Simulation summary

According to DFT-PBEsol, the (11-20) facet of hafnium tungsten nitride HfWN2 [No. 187] (5.8 Å thick) has a density of states within about 0.2 eV of the Fermi level of 0.618 states/eV per atom.